Computed values

1. C12H8CdN4O2 (space group P21/c): r2SCAN+rVV10 elastic modulus c11 70.3 GPa, elastic modulus c12 16.2 GPa, elastic modulus c13 24.0 GPa, elastic modulus c22 31.6 GPa, elastic modulus c23 21.7 GPa, elastic modulus c33 26.2 GPa
2. La5MgSc2 (space group #107): r²SCAN elastic modulus c11 56.4 GPa, elastic modulus c12 13.0 GPa, elastic modulus c13 27.8 GPa, elastic modulus c33 35.8 GPa, elastic modulus c44 26.0 GPa, elastic modulus c66 12.6 GPa